Computed values

When TaSiC2 [P63mc] is calculated with GGA-PBEsol (remark: without LO-TO splitting), the highest-frequency Γ mode without LO–TO splitting is 730 cm-1.
When MgHg₃ZnTe₅ [R3m, No. 160] (+2.4% uniaxial strain parallel to [112̄0]) is calculated with MACE-MPA-0 (machine-learned potential) (remark: without LO-TO splitting), the highest-frequency Γ mode without LO–TO splitting is 245 cm-1.